Q: What does rev-vdW-DF2 give for the reaction CHC(C)NH2* → CHC(C)NH* + H* on Co/Si-terminated CoSi2(110) (remark: this method missed its lab check)?
A: The energy barrier for the surface reaction from the adsorbed initial state is 0.79 eV.

Task: estimate the optB88-vdW//rev-vdW-DF2 result for RhF6(a) → RhF5(a) + F(a) on the Rh(111) surface with a preadsorbed boron density of 23.8 atoms/nm² (1.01 nm² of surface per periodic cell) (remark: the same calculation in rev-vdW-DF2 missed its lab check on clean surfaces' barriers; the surface itself rearranges; the layer rearranges into a lower form than its reference; an adsorbed state may be short-lived; the layer has a lower arrangement that the search missed; counts from the reactant's rearranged layer).
Answer: energy barrier for the surface reaction from the adsorbed initial state 0.10 eV

Q: What does optB88-vdW//rev-vdW-DF2 give for the reaction ZrCpCl2* → ZrCpCl* + Cl* on Al-terminated D023-ZrAl3(110) (remark: the same calculation in rev-vdW-DF2 missed its lab check)?
A: The energy barrier for the surface reaction from the adsorbed initial state is 0.39 eV.

Task: estimate the rev-vdW-DF2 result for the Cl-transfer step from adsorbed Al(CH3)3Cl to the Ru(0001) surface, Al(CH3)3Cl* → Al(CH3)3* + Cl* (remark: this method missed its lab check; a bond is so stretched that an adsorbate may be little more than its pieces; only an estimate, as no saddle converged; the top lies below the separated reactants or products).
Answer: energy barrier for the surface reaction from the adsorbed initial state 0.24 eV

Task: estimate the r²SCAN+rVV10//rev-vdW-DF2 result for the reaction CHCHCH* → CHCHC* + H* on Al/Cu-terminated θ-CuAl2(101) (remark: the same calculation in rev-vdW-DF2 missed its lab check; the surface itself rearranges).
Answer: energy barrier for the surface reaction from the adsorbed initial state 1.17 eV

Task: estimate the r²SCAN+rVV10//rev-vdW-DF2 result for the reaction PtCl2(CO)2* → PtCl2(CO)* + CO* on Si-terminated PtSi(011) (axes b < a < c) precovered with 5.7 Cl per nm² (1.58 nm² cell) (remark: the same calculation in rev-vdW-DF2 missed its lab check on clean surfaces' barriers; the saddle has no imaginary mode on a rigid slab; the surface itself rearranges; the layer rearranges into a higher form than its reference, and a lower one may exist).
Answer: energy barrier for the surface reaction from the adsorbed initial state 1.26 eV and energy of the activated complex relative to the reactant in the gas phase 0.75 eV

Q: What does rev-vdW-DF2 give for cyclo[CH(SiI2)CHCHCHCH]* → (Cp)* + SiI2* on the Mo/Si-terminated tetragonal MoSi2(110) surface (remark: this method missed its lab check)?
A: The energy barrier for the surface reaction from the adsorbed initial state is 0.88 eV.

Q: What does rev-vdW-DF2 give for CH3N(ads) → CH2N(ads) + H(ads) on RuAl(110) with mixed Al/Ru termination (remark: this method missed its lab check)?
A: The energy barrier for the surface reaction from the adsorbed initial state is 0.32 eV.

Task: estimate the rev-vdW-DF2 result for the CH3CH2OH* → CH3CHOH* + H* step on iridium(111) carrying 2.5 preadsorbed N,N'-dimethylacetamidinate (Me-amd) ligands per nm² (1.61 nm² cell, Me-amd: N,N'-dimethylacetamidinate) (remark: this method missed its lab check on clean surfaces' barriers).
Answer: energy barrier for the surface reaction from the adsorbed initial state 0.83 eV and reverse activation barrier from the separately adsorbed products 0.83 eV

Q: What does optB88-vdW//rev-vdW-DF2 give for the reaction SiH3CH3* → CH3* + SiH3* on Si-terminated TaSi2(10-12) precovered with 6.5 I per nm² (1.53 nm² cell) (remark: the same calculation in rev-vdW-DF2 missed its lab check on clean surfaces' barriers; the surface itself rearranges; an adsorbed state may be short-lived; the barrier may be far too high, as the path may not begin at the reactant's lowest pose; the search may have missed a lower arrangement of the layer; only an estimate, as no saddle converged)?
A: The energy barrier for the surface reaction from the adsorbed initial state is 2.23 eV.

Task: estimate the rev-vdW-DF2 result for the reaction MoOCl4* → MoCl4* + O* on Mo(321) precovered with 7.2 CH3 per nm² (1.11 nm² cell) (remark: this method missed its lab check on clean surfaces' barriers; the layer rearranges into a higher form than its reference, and a lower one may exist; the barrier may be too high, as the path starts above the reactants' lowest state; the search may have missed a lower arrangement of the layer).
Answer: energy barrier for the surface reaction from the adsorbed initial state 1.50 eV

Q: What does RPBE//rev-vdW-DF2 give for the reaction CO* → C* + O* on Ru/Si-terminated CsCl-type RuSi(110) precovered with 6.2 CO per nm² (0.97 nm² cell) (remark: the surface itself rearranges)?
A: The energy barrier for the surface reaction from the adsorbed initial state is 2.56 eV, the reverse activation barrier from the separately adsorbed products is 1.78 eV, the energy of the activated complex relative to the reactant in the gas phase is 1.81 eV and the transition-state energy relative to that on the clean surface, both referenced to the gas phase is -0.13 eV.

Task: estimate the RPBE//rev-vdW-DF2 result for the reaction Ni(tmeda)(C2H4)Cl* → Ni(tmeda)Cl* + C2H4* on Al-terminated Ni2Al3(10-11) (tmeda: tetramethylethylenediamine) (remark: the saddle has no imaginary mode on a rigid slab).
Answer: energy barrier for the surface reaction from the adsorbed initial state 0.00 eV

Task: estimate the rev-vdW-DF2 result for the reaction SiH3N(CH3)2* → SiH2N(CH3)2* + H* on Ni/Si-terminated NiSi(111) with 1.9 dmap (1-dimethylamino-2-propoxide) per nm² preadsorbed (1.54 nm² cell, dmap: 1-dimethylamino-2-propoxide) (remark: this method missed its lab check on clean surfaces' barriers; an adsorbed state may be short-lived; the layer has a lower arrangement that the search missed).
Answer: energy barrier for the surface reaction from the adsorbed initial state 0.11 eV

Task: estimate the optB88-vdW//rev-vdW-DF2 result for the Ti(CH3)Cl3* fragmentation step giving TiCl3* + CH3* on a Ti5Si3(0001) slab with an Si/Ti mixed termination (remark: the same calculation in rev-vdW-DF2 missed its lab check; the program warned about an electronic state; a stray imaginary mode, so a lower structure may lie near; it probably has a faster way to split).
Answer: energy barrier for the surface reaction from the adsorbed initial state 0.24 eV

Q: What does optB88-vdW//rev-vdW-DF2 give for the reaction Ti(CH3)2Cp2* → Ti(CH2)(CH3)Cp2* + H* on Si-terminated C54-TiSi2(111) precovered with 8.8 Si per nm² (1.82 nm² cell) (remark: the same calculation in rev-vdW-DF2 missed its lab check on clean surfaces' barriers; a pose with a barely broken bond is lower; an adsorbed state may be short-lived; the search may have missed a lower arrangement of the layer; only an estimate, as no saddle converged)?
A: The energy barrier for the surface reaction from the adsorbed initial state is 0.67 eV.

Q: What does RPBE//rev-vdW-DF2 give for SiI3OH(a) → SiI3(a) + OH(a) at the Si-terminated Mo5Si3(110) surface (remark: an adsorbed state has a lower form, perhaps behind a barrier; the path may rise further; only an estimate, as no saddle converged; the reactant is unbound in this method, so this means little)?
A: The energy barrier for the surface reaction from the adsorbed initial state is 0.27 eV.

Q: What does rev-vdW-DF2 give for CH2CN(ads) → CHCN(ads) + H(ads) on HfN(100) with mixed Hf/N termination (remark: this method missed its lab check)?
A: The energy barrier for the surface reaction from the adsorbed initial state is 1.27 eV.

Task: estimate the RPBE//rev-vdW-DF2 result for SiHCl3* → SiHCl2* + Cl* on the Ni-terminated (100) surface of δ-Ni2Si (b < a < c setting) with 2.9 CH2CHCH2/nm² preadsorbed (1.05 nm² of surface per periodic cell) (remark: the layer rearranges into a higher form than its reference, and a lower one may exist; a pose with a barely broken bond is lower; an adsorbed state may be short-lived; the barrier may be too high, as the path starts above the reactants' lowest state; the reactant is unbound in this method, so this means little).
Answer: energy barrier for the surface reaction from the adsorbed initial state 0.42 eV

Task: estimate the r²SCAN+rVV10//rev-vdW-DF2 result for the reaction AlCl* → Al* + Cl* on Al/Rh-terminated RhAl(110) precovered with 4.9 AlCl per nm² (1.01 nm² cell) (remark: the same calculation in rev-vdW-DF2 missed its lab check on clean surfaces' barriers; the barrier may be too high, as the path starts above the reactants' lowest state).
Answer: energy barrier for the surface reaction from the adsorbed initial state 1.86 eV and transition-state energy relative to that on the clean surface, both referenced to the gas phase 0.90 eV

Task: estimate the RPBE//rev-vdW-DF2 result for the reaction SiBr4* → SiBr3* + Br* on Si-terminated Mo3Si(110) precovered with 11.8 Si per nm² (1.35 nm² cell) (remark: the saddle is mainly another motion than the bond's breaking; the reactant is unbound in this method, so this means little).
Answer: energy barrier for the surface reaction from the adsorbed initial state 0.47 eV

Q: What does r²SCAN+rVV10//rev-vdW-DF2 give for the reaction AlH3(N(CH3)3)* → AlH2(N(CH3)3)* + H* on Al-terminated Al3Ta(110) precovered with 7.2 Cl per nm² (1.4 nm² cell) (remark: the same calculation in rev-vdW-DF2 missed its lab check on clean surfaces' barriers; the surface itself rearranges; an adsorbed state may be short-lived; the layer has a lower arrangement that the search missed; may include a further rebuilding of the surface)?
A: The energy barrier for the surface reaction from the adsorbed initial state is 0.16 eV.

Q: What does rev-vdW-DF2 give for the reaction Zr(CH2)(CH3)Cp2* → Zr(CH3)Cp2* + CH2* on Si-terminated ZrSi2(021) (axes c < a < b) (remark: this method missed its lab check)?
A: The energy barrier for the surface reaction from the adsorbed initial state is 0.45 eV.